First-principles data

crystal, symmetry, theory, average volume per atom [Å^3/atom]
ilmenite-type SnZnO3, R-3, GGA-PBEsol, 11.4